hydroxylated α-cristobalite SiO<sub>2</sub>(101) with 4.9 single silanols per nm², reaction O-SiPh(OMe)2* + H2O → O-Si(OH)(OMe)2* + C6H6 (co-reactant's ligand exchange; following O-H* + SiPh(OMe)3 → O-SiPh(OMe)2* + MeOH; the grafted Si is bonded to one O of the surface), surface supercell of 1.63 nm²
functional: RPBE//r²SCAN+rVV10
remark: r2SCAN+rVV10 missed its lab check on barriers
activation barrier (from the adsorbed state): 2.20 eV
transition-state energy (relative to the separated reactants): 2.02 eV
reverse barrier (from the adsorbed products): 2.76 eV

Si(111) with every top Si atom bearing a single H, etch step (*Si)GeF3 + F(g) → *Si• + GeF4(g) (F• breaking the last Ge-Si back bond, from the Ge side), cell area 1.15 nm²
functional: r²SCAN+rVV10
remark: this method missed its lab check on barriers; a barrierless path may exist; a lower path may exist; its electronic state is in doubt; no saddle was found; semilocal DFT tends to lower or remove radicals' barriers
activation barrier (from the start of the path): 0.45 eV
overall barrier (largest rise from any state to a later one, desorption included): 0.45 eV